Computed values

r2SCAN gives ordered Si0.5Sn0.25Ge0.25 (P-4m2, no. 115) a shear modulus (VRH average) of 50.89 GPa, a VRH-averaged elastic modulus E of 123.7 GPa, an elastic tensor component C11 of 146.3 GPa, an elastic tensor component C12 of 21.96 GPa and an elastic tensor component C13 of 47.18 GPa. PBEsol predicts that ordered InP0.25Sb0.75 (P-4m2, no. 115) (keeping the In4AsSb3 lattice) has a shear modulus (VRH average) of 22.09 GPa, a VRH-averaged elastic modulus E of 56.29 GPa, an elastic tensor component C11 of 75.24 GPa, an elastic tensor component C12 of 18.32 GPa, an elastic tensor component C13 of 31.48 GPa and an elastic tensor component C33 of 60.51 GPa. PBEsol gives Zn2SSe (R3m) a shear modulus (VRH average) of 31.43 GPa, a VRH-averaged elastic modulus E of 82.23 GPa, an elastic tensor component C11 of 121.2 GPa, an elastic tensor component C12 of 49.94 GPa and an elastic tensor component C13 of 42.65 GPa. SevenNet-l3i5 (machine-learned potential) predicts that HfNbCN (P4/mmm) has a shear modulus (VRH average) of 135.9 GPa, a VRH-averaged elastic modulus E of 351.9 GPa, an elastic tensor component C11 of 471.5 GPa, an elastic tensor component C12 of 249.8 GPa, an elastic tensor component C13 of 157.1 GPa and an elastic tensor component C33 of 506.1 GPa. SevenNet-0 (machine-learned potential) gives ordered In0.75Ga0.25P (P-43m, no. 215) (keeping the In3GaAs4 lattice) a shear modulus (VRH average) of 27.26 GPa, a VRH-averaged elastic modulus E of 64.18 GPa, an elastic tensor component C11 of 65.92 GPa, an elastic tensor component C12 of 16.73 GPa, an elastic tensor component C44 of 29.20 GPa and an isotropic Poisson ratio (VRH) of 0.177. vdW-DF-C09 predicts that 2H-SnS2 (P-3m1) has a shear modulus (VRH average) of 26.23 GPa, a VRH-averaged elastic modulus E of 64.94 GPa, an elastic tensor component C11 of 129.1 GPa, an elastic tensor component C12 of 34.28 GPa and an elastic tensor component C13 of 19.81 GPa. MACE-MPA-0 (machine-learned potential) gives Ge2SSe (R-3m) a shear modulus (VRH average) of 32.61 GPa, a VRH-averaged elastic modulus E of 83.86 GPa, an elastic tensor component C11 of 106.3 GPa, an elastic tensor component C12 of 35.96 GPa, an elastic tensor component C13 of 53.01 GPa and an elastic tensor component C33 of 90.22 GPa. PET-MAD-S 1.6 (machine-learned potential) predicts that cubic perovskite PbMoO3 (Pm-3m) has a shear modulus (VRH average) of 56.70 GPa, a VRH-averaged elastic modulus E of 155.3 GPa, an elastic tensor component C11 of 294.4 GPa, an elastic tensor component C12 of 149.5 GPa, an elastic tensor component C44 of 48.08 GPa and an isotropic Poisson ratio (VRH) of 0.369. MACE-MPA-0 (machine-learned potential) gives KTlCl2 (P-3m1, no. 164) (keeping the KTlBr2 lattice) a shear modulus (VRH average) of 7.30 GPa, a VRH-averaged elastic modulus E of 18.86 GPa, an elastic tensor component C11 of 27.29 GPa, an elastic tensor component C12 of 13.25 GPa, an elastic tensor component C13 of 6.74 GPa and an elastic tensor component C33 of 28.17 GPa. PET-MAD-S 1.6 (machine-learned potential) gives Ge3Sn3N8 (Imm2) a shear modulus (VRH average) of 120.6 GPa, a VRH-averaged elastic modulus E of 301.7 GPa, an isotropic Poisson ratio (VRH) of 0.250, a Vickers hardness (empirical model) of 18.22 GPa, a polycrystalline longitudinal sound velocity of 7.179 km/s and a transverse elastic wave velocity in the polycrystal of 4.143 km/s. Experimentally, MgO (cubic, Fm-3m) has a Young's modulus of 320 GPa. Experimentally, MgO (periclase, Fm-3m) has a shear modulus of 131 GPa (298 K, isotropic aggregate (VRH)). LDA predicts that SOD-MgO has a shear modulus (VRH average) of 34.01 GPa, a VRH-averaged elastic modulus E of 92.06 GPa and an energy relative to the rock-salt phase of 232.8 meV atom⁻¹. SevenNet-l3i5 (machine-learned potential) predicts that Zr2TiN2O (I4/mmm, no. 139) has a shear modulus (VRH average) of 84.71 GPa, a VRH-averaged elastic modulus E of 228.2 GPa, an elastic tensor component C11 of 315.2 GPa, an elastic tensor component C12 of 199.0 GPa, an elastic tensor component C13 of 177.8 GPa and an elastic tensor component C33 of 547.8 GPa. PET-MAD-S 1.6 (machine-learned potential) predicts that Ti3MoSi4 (Pm) has a shear modulus (VRH average) of 100.0 GPa and a VRH-averaged elastic modulus E of 247.3 GPa. MACE-MPA-0 (machine-learned potential) gives Fe7Co3Pd3Ni (P4mm, no. 99) a shear modulus (VRH average) of 64.41 GPa, a VRH-averaged elastic modulus E of 171.7 GPa, an elastic tensor component C11 of 244.7 GPa, an elastic tensor component C12 of 99.51 GPa, an elastic tensor component C13 of 162.7 GPa and an elastic tensor component C33 of 207.3 GPa. PET-OMAD-S (machine-learned potential) predicts that ordered Nb0.25Ta0.75Si (Pmm2, no. 25) has a shear modulus (VRH average) of 59.36 GPa and a VRH-averaged elastic modulus E of 160.3 GPa. PBE gives Mg4ZnO5 (I4/m) a shear modulus (VRH average) of 105.2 GPa, a VRH-averaged elastic modulus E of 257.2 GPa, an elastic tensor component C11 of 275.3 GPa, an elastic tensor component C12 of 86.19 GPa and an elastic tensor component C13 of 101.9 GPa. PET-OMat-S (machine-learned potential) gives CoPtPd (P3m1, no. 156) a shear modulus (VRH average) of 78.79 GPa, a VRH-averaged elastic modulus E of 207.2 GPa, an elastic tensor component C11 of 324.8 GPa, an elastic tensor component C12 of 139.1 GPa, an elastic tensor component C13 of 109.5 GPa and an elastic tensor component C33 of 317.8 GPa. PBEsol gives SrCaAsBr (Pmm2, no. 25) (keeping the SrCaAsI lattice) a shear modulus (VRH average) of 3.08 GPa, a VRH-averaged elastic modulus E of 8.64 GPa, an isotropic Poisson ratio (VRH) of 0.402, a polycrystalline longitudinal sound velocity of 2.632 km/s and a transverse elastic wave velocity in the polycrystal of 1.066 km/s. optB88-vdW predicts that ordered W0.5Mo0.5Se2 (P-6m2, no. 187) has a shear modulus (VRH average) of 31.04 GPa, a VRH-averaged elastic modulus E of 76.61 GPa, an elastic tensor component C11 of 173.3 GPa, an elastic tensor component C12 of 41.52 GPa and an elastic tensor component C13 of 11.80 GPa. PBE gives Al3PAsSb (Cm, no. 8) a shear modulus (VRH average) of 38.56 GPa and a VRH-averaged elastic modulus E of 96.38 GPa. Stillinger-Weber (force field) predicts that ordered Cd0.5Hg0.5Se (Pmn21, no. 31) has a shear modulus (VRH average) of 24.45 GPa, a VRH-averaged elastic modulus E of 63.51 GPa, an isotropic Poisson ratio (VRH) of 0.299, a polycrystalline longitudinal sound velocity of 3.487 km/s, a transverse elastic wave velocity in the polycrystal of 1.869 km/s and a θ_D from elastic constants of 204.8 K. PBE+D3(BJ) gives SrGa3 (Pm-3m, no. 221) a shear modulus (VRH average) of 30.02 GPa, a VRH-averaged elastic modulus E of 72.09 GPa, an elastic tensor component C11 of 72.39 GPa, an elastic tensor component C12 of 24.00 GPa, an elastic tensor component C44 of 34.68 GPa and an isotropic Poisson ratio (VRH) of 0.201. PET-MAD-S 1.6+D3(BJ) (machine-learned potential) gives ordered InTe0.5Se0.25S0.25 (P3m1, no. 156) a shear modulus (VRH average) of 14.78 GPa, a VRH-averaged elastic modulus E of 37.72 GPa, an elastic tensor component C11 of 62.20 GPa, an elastic tensor component C12 of 21.75 GPa, an elastic tensor component C13 of 13.82 GPa and an elastic tensor component C33 of 38.77 GPa. PET-OMat-S+D3(BJ) (machine-learned potential) gives Ag3SbSe3 (R3c, no. 161) a shear modulus (VRH average) of 10.89 GPa, a VRH-averaged elastic modulus E of 29.01 GPa, an elastic tensor component C11 of 49.25 GPa, an elastic tensor component C12 of 28.10 GPa, an elastic tensor component C13 of 15.68 GPa and an elastic tensor component C33 of 45.11 GPa.